Computed values

crystal  space group  case  theory  remark  surface energy per unit area [J/m2]  experiment
w-BN  -  (10-10) surface plane, thickness t = 8.8 Å  DFT (PBEsol)  -  2.29  -
Ti3MoN2  Imm2, #44  (100) surface plane, thickness t = 6.3 Å  PET-MAD-S 1.6 (machine-learned potential)  -  2.24  -
RuNi  R-3m, #166  (10-10) surface plane, thickness t = 6.0 Å  DFT (PBE)  -  2.51  -
GaAs  -  (110) surface plane, thickness t = 22.4 Å  Tersoff (force field)  -  0.92  surface energy = 0.87 J/m² ((110) face, fracture energy, fracture experiments)
Ga2AlAsSb2  P3m1  (11-20) surface, 6.5 Å film  vdW-DF-cx  doubtful: it includes the strain energy of another functional's geometry  0.68  -
AlSc2N3  Immm, #71  (001) surface plane, thickness t = 18.5 Å  PET-MAD-S 1.6 (machine-learned potential)  -  3.02  -
In2AlPSb2  Cm, #8  (010) surface plane, thickness t = 6.6 Å  PBE+D3(BJ)  doubtful: it includes the strain energy of another functional's geometry  0.69  -
SrCd2PSb  P3m1  (11-20) surface, 6.8 Å film  MACE-MPA-0 (machine-learned potential)  -  0.51  -
NiMg  Pm-3m, #221  (110) surface plane, thickness t = 12.8 Å  SevenNet-l3i5 (machine-learned potential)  -  1.03  -
γ-P3N5  -  (100) surface plane, thickness t = 6.5 Å  WC  doubtful: it includes the strain energy of another functional's geometry  3.61  -
TiTaAl6  C2/m, #12  (010) surface plane, thickness t = 3.8 Å  DFT (PBEsol)  -  2.07  -
Ga2AlSbAs2  Imm2, #44  (010) surface plane, thickness t = 12.5 Å  DFT (PBE)  -  0.55  -